First-principles data

Within DFT (r2SCAN), TiHf2Sc3N6 (space group C2/m, monoclinic) is found to have an elastic stiffness constant C44 of 198 GPa, an elastic stiffness constant C55 of 180 GPa, an elastic stiffness constant C66 of 179 GPa, an elastic stiffness constant C15 of 4.2 GPa, an elastic stiffness constant C25 of -3.4 GPa and an elastic stiffness constant C35 of -2.5 GPa.
CoRb2O3 (space group Cmce, orthorhombic) was studied in r²SCAN+U, where its elastic stiffness constant C11 equals 97.4 GPa, its elastic stiffness constant C12 equals 14.1 GPa, its elastic stiffness constant C13 equals 20.7 GPa, its elastic stiffness constant C22 equals 57.5 GPa, its elastic stiffness constant C23 equals 21.7 GPa and its elastic stiffness constant C33 equals 68.5 GPa.
Within DFT (r2SCAN), Sn2NiTi6 (space group P-62m, hexagonal) is found to have an elastic stiffness constant C11 of 193 GPa, an elastic stiffness constant C12 of 83.8 GPa, an elastic stiffness constant C13 of 89.3 GPa, an elastic stiffness constant C33 of 152 GPa and an elastic stiffness constant C44 of 77.9 GPa.
ordered Mg0.25Zn0.75Pd (space group P4/mmm, tetragonal) was studied in DFT (r2SCAN), where its elastic stiffness constant C11 equals 208 GPa, its elastic stiffness constant C12 equals 107 GPa, its elastic stiffness constant C13 equals 125 GPa, its elastic stiffness constant C33 equals 165 GPa, its elastic stiffness constant C44 equals 80.8 GPa and its elastic stiffness constant C66 equals 74.1 GPa.
Within DFT (r2SCAN), Sc4O (space group Cmce, orthorhombic) is found to have an elastic stiffness constant C44 of 49.2 GPa, an elastic stiffness constant C55 of 49.5 GPa and an elastic stiffness constant C66 of 21.0 GPa.
Within DFT (r2SCAN), MgIn4SnS8 (space group R3m) is found to have an elastic stiffness constant C11 of 103 GPa, an elastic stiffness constant C12 of 53.7 GPa, an elastic stiffness constant C13 of 48.0 GPa, an elastic stiffness constant C33 of 91.8 GPa, an elastic stiffness constant C44 of 15.8 GPa and an elastic stiffness constant C14 of 9.2 GPa.
La3NiSiS7 (space group P1) was studied in DFT (r2SCAN), where its elastic stiffness constant C45 equals -3.0 GPa, its elastic stiffness constant C46 equals 2.1 GPa and its elastic stiffness constant C56 equals 1.6 GPa.
Within DFT (r2SCAN), RuCaO3 (space group R-3, rhombohedral) is found to have an elastic stiffness constant C11 of 249 GPa, an elastic stiffness constant C12 of 155 GPa, an elastic stiffness constant C13 of 93.6 GPa, an elastic stiffness constant C33 of 182 GPa, an elastic stiffness constant C44 of 56.7 GPa and an elastic stiffness constant C14 of 5.5 GPa.